Within r²SCAN, the Al3Sc(111)/Ti(0001) coincidence interface containing interstitial oxygen (most stable site, 1 solute atom per 0.87 nm² of interface area, commensurate at 1:4 surface cells, rotation 0°, ε(Ti) = -1.6% and -1.6%) (remark: an idealized interface, with no sites tried inside the Ti) is found to have a shortest O-Ti distance from the solute of 1.90 Å, a shortest O-Sc distance from the solute of 1.92 Å and a Voronoi volume of the O solute of 10.8 Å³.